Computed values

crystal & space group & case & functional & remark & result \\
\hline
scheelite-type RbReO4 & - & - & a photodiode's simulation (drift-diffusion, with HSE06's gap and AMSET on r2SCAN's bands) & - & bandwidth (BW) as a photodiode 0.26 GHz; product of 3 dB bandwidth and QE 0.26 GHz; photodiode saturation current density 17.4 A/cm²; photodiode quantum efficiency (QE) at 193 nm 100 % \\
Ca2Al2O5 & Ima2 & wavelength: 193, thickness: 2000, diameter: 80, bias: 5, gap: HSE06, bands: semilocal, electron mobility: 18 & a photodiode's simulation (drift-diffusion from r2SCAN and HSE06, with an input set by hand) & with an input set by hand & bandwidth (BW) as a photodiode 1.92 GHz; photodiode quantum efficiency (QE) at 193 nm 100 %; product of 3 dB bandwidth and QE 1.92 GHz; photodiode saturation current density 228.0 A/cm² \\
orthorhombic CdSiN2 & Pna21 & - & a photodiode's simulation (drift-diffusion, with HSE06's gap and AMSET on r2SCAN's bands) & for evenly absorbed light, since the calculation absorbs none & bandwidth (BW) as a photodiode 22.61 GHz; photodiode saturation current density 5820.6 A/cm² \\
monoclinic YAlSe3 & Pm & - & a photodiode's simulation (drift-diffusion, with HSE06's gap and AMSET on r2SCAN's bands) & - & bandwidth (BW) as a photodiode 1.06 GHz; product of 3 dB bandwidth and QE 1.06 GHz; photodiode saturation current density 76.3 A/cm²; photodiode quantum efficiency (QE) at 193 nm 100 % \\
θ-Al2O3 & - & - & a photodiode's simulation (drift-diffusion, with HSE06's gap and AMSET on r2SCAN's bands) & for evenly absorbed light, since the calculation absorbs none & bandwidth (BW) as a photodiode 1.95 GHz; photodiode saturation current density 418.8 A/cm² \\
orthorhombic NaAg3O2 & Ibam & - & a photodiode's simulation (drift-diffusion, with HSE06's gap and AMSET on r2SCAN's bands) & - & bandwidth (BW) as a photodiode 1.13 GHz; product of 3 dB bandwidth and QE 1.13 GHz; photodiode saturation current density 46.5 A/cm²; photodiode quantum efficiency (QE) at 355 nm 100 % \\
rhombohedral ZnAlSbTe & R3m & - & a photodiode's simulation (drift-diffusion, with HSE06's gap and AMSET on r2SCAN's bands) & - & bandwidth (BW) as a photodiode 10.82 GHz; product of 3 dB bandwidth and QE 10.82 GHz; photodiode saturation current density 992.5 A/cm²; photodiode quantum efficiency (QE) at 355 nm 100 % \\